Formula, Space group, Case, Method, Remark, Result
Sn3Pb3C4Ge2, Cm, -, BEEF-vdW, -, atomic volume 22.3 A^3/atom
TiWCoCu, Pmmm, +1% axial strain in the [001] direction, r²SCAN, -, lowest zone-centre optic mode frequency (negative when imaginary) 136.6 cm^-1
RbNaMgO2, C2/c, -, HSE, -, computed minimum direct energy gap 4.261 eV
TiTaMoAl, F-43m, -, HSE, "doubtful: the average over energy may be far from the value at the Fermi level itself, and can even change the other way", density of states within about 0.2 eV of the Fermi energy 0.125 states/eV per atom
MnP-type RhAs, -, -, r²SCAN, -, formation energy per atom -0.53 eV/atom
Lu4InGaN6, P2/m, -, HSE, -, atomic volume 12.6 A^3/atom
Pb2Mg2S3Se, R-3m, -, r²SCAN, -, density 5.844 g/cm3; ⟨dNN⟩ 2.791 Å; a-axis lattice constant 3.955 Å; c-axis lattice parameter 40.16 Å; average distance from the Mg site to its 6 nearest neighbors 2.689 Å
Sr5EuMg2Ag4, I4/mmm, -, HISS, -, density of states within about 0.4 eV of the Fermi energy 0.686 states/eV per atom; spin polarisation in the vicinity of the Fermi level 2.59 %; maximum site-projected spin moment 7.085 Bohr magnetons